DFT results

Mn₂NiPd₅ in I4/mmm by r²SCAN -> ρλ along the worst axis 9.96 ×10⁻¹⁶ Ω m², transport spin polarization Pt 34 %
Ag₃Sb₄Te₈ in C2/m by r²SCAN+rVV10 -> ρλ along the worst axis 34.2 ×10⁻¹⁶ Ω m²
CaY₂Au₃In₃ in Amm2 by r²SCAN -> ρλ along the worst axis 36.0 ×10⁻¹⁶ Ω m²
SrCoAuP in P4/nmm by r²SCAN -> ρλ along the worst axis 57.1 ×10⁻¹⁶ Ω m²
Ti₅TaRu₆ in Immm by r²SCAN -> ρλ along the worst axis 20.5 ×10⁻¹⁶ Ω m²
ruthenium arsenide (RuAs) in Pnma by r²SCAN -> ρλ along the worst axis 61.7 ×10⁻¹⁶ Ω m²
CsRbAu₂Hg₂ in P3̄m1 by r²SCAN -> ρλ along the worst axis 54.7 ×10⁻¹⁶ Ω m²
LaRu₄P₃ in P4/mmm by r²SCAN -> ρλ along the worst axis 15.6 ×10⁻¹⁶ Ω m²
Pd₃PtAu₂ in P4/mmm by r²SCAN -> ρλ along the worst axis 13.9 ×10⁻¹⁶ Ω m², transport spin polarization Pt 24 %
Mg₂Pt₃Al₉ in Cmcm by r²SCAN -> ρλ along the worst axis 54.4 ×10⁻¹⁶ Ω m²
ZrCo3Si2 in P6/mmm by r²SCAN -> ρλ along the worst axis 25.2 ×10⁻¹⁶ Ω m²
AlB2-type ThAl₂ by r²SCAN -> ρλ along the worst axis 68.9 ×10⁻¹⁶ Ω m²
Ca3Pd3Ga2 in Cmcm by r²SCAN -> ρλ along the worst axis 42.0 ×10⁻¹⁶ Ω m²
Y₆MgCu₂ in Immm by r²SCAN -> ρλ along the worst axis 54.4 ×10⁻¹⁶ Ω m², transport spin polarization Pt 15 %
Y₂Cu₂Si₃ in Cmcm by r²SCAN -> ρλ along the worst axis 68.8 ×10⁻¹⁶ Ω m²
FeIr₅ in Cmmm by r²SCAN -> ρλ along the worst axis 13.0 ×10⁻¹⁶ Ω m²
CaPb₂PtO₆ in Cmmm by r²SCAN -> ρλ along the worst axis 348 ×10⁻¹⁶ Ω m²
Y6Ge2As3Se in C2/m by r²SCAN -> ρλ along the worst axis 66.0 ×10⁻¹⁶ Ω m²
Sr3Au9Ge2 in Pnnm by r²SCAN -> ρλ along the worst axis 31.6 ×10⁻¹⁶ Ω m²
Ca₂AlRhO₆ in P2₁/c by r²SCAN -> ρλ along the worst axis 36.1 ×10⁻¹⁶ Ω m², transport spin polarization Pt -100 %
La₆Rh₃Te in P2₁/m by r²SCAN -> ρλ along the worst axis 67.8 ×10⁻¹⁶ Ω m²
Zr₆MoRh in I4/mmm by r²SCAN -> ρλ along the worst axis 20.7 ×10⁻¹⁶ Ω m²
URhAl in P6̄2m by r²SCAN -> ρλ along the worst axis 47.9 ×10⁻¹⁶ Ω m²
Cu12ZnAl3 in P4/mmm by r²SCAN -> ρλ along the worst axis 8.58 ×10⁻¹⁶ Ω m²
BaMgIn₂Ge in Imm2 by r²SCAN -> ρλ along the worst axis 54.3 ×10⁻¹⁶ Ω m²
LaPt₂SbAs in P4/nmm by r²SCAN -> ρλ along the worst axis 57.7 ×10⁻¹⁶ Ω m²
IrAuSb₄ in P2₁/c by r²SCAN -> ρλ along the worst axis 71.4 ×10⁻¹⁶ Ω m²
LaTaRu in P4/nmm by r²SCAN -> ρλ along the worst axis 10.4 ×10⁻¹⁶ Ω m²
Nb₁₄AlSn in P4/mmm by r²SCAN -> ρλ along the worst axis 10.2 ×10⁻¹⁶ Ω m²
TiMo₈ in I4/mmm by r²SCAN -> ρλ along the worst axis 10.5 ×10⁻¹⁶ Ω m²
Sc4ZnC2Sb in P-6m2 by r²SCAN -> ρλ along the worst axis 156 ×10⁻¹⁶ Ω m², transport spin polarization Pt -5 %
Fe₅Pd₆Cu in Immm by r²SCAN -> ρλ along the worst axis 15.5 ×10⁻¹⁶ Ω m², transport spin polarization Pt 77 %